When In2Ni2Te (P-6m2) is calculated with HSE, the density of electronic states g(E) within roughly 0.2 eV on either side of the Fermi level is 0.406 states/eV per atom, the degree of spin polarisation around EF is -18.66 % and the maximum spin magnetic moment on a single atom is 0.547 μB.

When Mn4Pt3Ni (P4/mmm) (on the lattice of Mn4Co3Ni) is calculated with HISS, the density of electronic states g(E) within roughly 0.2 eV on either side of the Fermi level is 0.184 states/eV per atom, the degree of spin polarisation around EF is 9.80 % and the maximum spin magnetic moment on a single atom is 4.410 μB.

We ran PBEsol+SOC on W2N (R-3m) (at 8 GPa) and found that its density of electronic states g(E) within roughly 0.2 eV on either side of the Fermi level is 0.534 states/eV per atom and its mean Fermi velocity ⟨vF⟩ is 4.004 10⁵ m/s.

When Nb3VZn2C2 (P3m1) is calculated with HSE, the density of electronic states g(E) within roughly 0.2 eV on either side of the Fermi level is 0.300 states/eV per atom.